formula  case  functional  remark  result
Si(001)-2x1:H  reaction SnCl4(g) + H* → SnCl3* + HCl(g) (exchange with a surface group; the two bonds swap partners) at a surface Ge atom next to Ge, slab model with a 2.36 nm² lateral cell  r2SCAN+rVV10  not checked against measurements  adsorption energy before reaction (negative if bound) -0.37 eV
Si(110), with one H on each top Si atom  etch step (*Si)(*SiH)2SiH + CF2(g) → (*SiH)2SiH-CF2-*Si (CF2 inserting into the Si-Si back bond), 1.25 nm² cell  r2SCAN+rVV10  not checked against measurements  reactant adsorption energy (negative if bound) -0.16 eV; product energy minus the sum of the isolated reactant energies -1.30 eV
hydroxylated α-cristobalite SiO₂(101) (4.9 OH/nm², single silanols)  etch step (*O)2SiF2 + FNO(g) → (*O)SiF3 + *ONO (FNO breaking the Si-O back bond; once the site has reacted with 1 HF), simulation box with 1.63 nm² in-plane area  r2SCAN+rVV10  not checked against measurements  reactant adsorption energy (negative if bound) -0.52 eV; product energy minus the sum of the isolated reactant energies -0.26 eV; reaction energy at the most favourable site found (product relative to separated reactants) -0.31 eV
β-Si₃N₄(0001) with 6.0 surface NH₂ and 6.0 surface NH species per square nanometre  reaction N-H* + W(NtBu)2(NMe2)2 → N-W(NtBu)2(NMe2)* + HNMe2 (first ligand exchange), slab model with a 1.50 nm² lateral cell  RPBE//r2SCAN+rVV10  not checked against measurements  adsorption energy before reaction (negative if bound) 0.55 eV; ΔE_rxn from the separated reactants to the separated products 0.53 eV; energy of reaction from isolated reactants to isolated products, at the best site identified 0.48 eV; energy of the adsorbed products relative to the separated reactants, before desorption 1.96 eV; energy of desorption of the gaseous product -1.43 eV
F-covered amorphous HfO₂ (6.7 F atoms/nm²)  ligand transfer F* + Si(CH3)3(NMe2) → NMe2* + SiF(CH3)3, which hands NMe2 to a top Hf atom (originally bonded to 5 F and 1 O), periodic surface cell, 1.19 nm² in area  RPBE//r2SCAN+rVV10  not checked against measurements; one patch of a glass that a learned potential made; the surface is metastable, as it has a lower form  adsorption energy before reaction (negative if bound) 0.16 eV; ΔE from separated reactants to adsorbed products, prior to desorption 0.68 eV; energy change of reaction at infinite separation of reactants and products, using the lowest-energy form of the surface found 0.15 eV
otherwise H-terminated Ge(001)-(2×1)  reaction SiH3CH3(g) → SiH2CH3* + H* (dissociative adsorption) at the two atoms of one dimer (bare Ge and bare Ge), slab model with a 2.56 nm² lateral cell  HSE06-D3(BJ)//r2SCAN+rVV10  not checked against measurements  adsorption energy before reaction (negative if bound) -0.60 eV; reaction energy with the separated reactants as the zero of energy, to the product -1.86 eV
fluorinated anatase TiO2(001), with 4.7 terminal F per nm²  etch step HCl(g) → Cl (on 1 Ti) + H (on 1 O) (HCl splitting its H-Cl bond, starting over Ti and O), 1.28 nm² cell  rev-vdW-DF2//r2SCAN+rVV10  not checked against measurements  adsorption energy before reaction (negative if bound) -0.17 eV; reaction energy with the separated reactants as the zero of energy -0.43 eV
Si(001)-2x1:H containing one C atom in the subsurface position right below the reaction site  reaction Si2H6(g) + H* → SiH3* + SiH4(g) (exchange with a surface group; the molecule's Si atom gives one of its own H atoms to the leaving group, and takes the surface's) at a surface Si atom, slab model with a 2.36 nm² lateral cell  HSE06-D3(BJ)//r2SCAN+rVV10  not checked against measurements  adsorption energy before reaction (negative if bound) -0.48 eV; ΔE_rxn from the separated reactants to the separated products -0.27 eV; energy of the adsorbed products relative to the separated reactants, before desorption -0.50 eV; energy of desorption of the gaseous product 0.22 eV